## HfIn<sub>2</sub>CaO<sub>6</sub> in R3
DFT (r2SCAN) results
average Ca Bader charge: 1.60 e
average In Bader charge: 1.94 e
average Hf Bader charge: 2.70 e
average O Bader charge: -1.36 e

## orthorhombic RhS<sub>3</sub>U in Pnma
DFT (r2SCAN) results
average Rh Bader charge: 0.44 e
average U Bader charge: 2.08 e
average S Bader charge: -0.84 e

## CaRh6Se8 in R-3
DFT (r2SCAN) results
average Ca Bader charge: 1.50 e
average Rh Bader charge: 0.23 e
average Se Bader charge: -0.36 e

## Y2NiRh in P21/m
DFT (r2SCAN) results
average Y Bader charge: 1.56 e
average Ni Bader charge: -1.28 e
average Rh Bader charge: -1.85 e